DFT results

## CuAgO [Pn-3m, no. 224], random alloy
r2SCAN results
remark: The cell didn't keep the structure that is given, since it was strained by 7%, so its values are those of a distorted form
volume: 15.2 Å³ per atom